{"compound": "α-cristobalite SiO2(101) with 4.9 single silanols per nm²", "system": "reaction O-H* + TiF4 → O-TiF3* + HF (first ligand exchange), 1.63 nm² cell", "method": "RPBE//r²SCAN+rVV10", "remark": "r2SCAN+rVV10 missed its lab check on barriers", "forward barrier from the adsorbed state [eV]": 0.91, "barrier height measured from the separated reactants [eV]": 0.89, "E(TS) − E(adsorbed products) [eV]": 0.62, "effective barrier with desorption included (largest climb from any state to a later one along the reaction path) [eV]": 0.91}
{"compound": "H-terminated Si(001)-(2×1) with rebonded SB steps", "system": "reaction Si3H8(g) + H* → SiH3* + Si2H6(g) (exchange with a surface group; the molecule's Si atom gives one of its own H atoms to the leaving group, and takes the surface's) at a surface Si atom that is rebonded to a step, cell cross-section 4.73 nm² parallel to the surface", "method": "RPBE//r²SCAN+rVV10", "remark": "not checked against measurements; a lower path may exist", "E_a (relative to the adsorbed state) [eV]": 1.67, "E_TS − E(separated reactants) [eV]": 2.00, "reverse activation barrier measured from the adsorbed final state [eV]": 1.86, "overall reaction barrier, maximum energy rise from any state to a subsequent state, including product desorption [eV]": 2.00}